Calculated properties

With r2SCAN+rVV10, we obtain for ZrSnF₆ (zirconium tin fluoride) (space group P2/c) a crystal density of 5.01 g/cm3, an E_compound − E_competing phases of -6 meV atom⁻¹ and a cohesion energy of 5.32 eV per atom. When ZrSnF6 (phase not stated) is measured, the density is 4.21 g/cm³ (298 K).